Calculated properties

Within hybrid DFT (HSE06), SrInBi<sub>2</sub> (P4/mmm) is found to have a formation energy of -0.5 eV/atom.
Within DFT (LDA), Ca<sub>2</sub>Mn<sub>2</sub>SbAsH<sub>2</sub> (P4mm) (1 + 1 superlattice) (remark: not the ground state; doubtful: it includes the strain energy of another functional's geometry) is found to have a formation energy of -0.6 eV/atom.
monoclinic Zr₂TeSeS₂ (#10) (2 + 2 superlattice) was studied in rev-vdW-DF2, where its formation energy equals -1.4 eV/atom.
Ta<sub>2</sub>WMn (P4/mmm) was studied in optB88-vdW (remark: doubtful: it includes the strain energy of another functional's geometry), where its formation energy equals -0.1 eV/atom.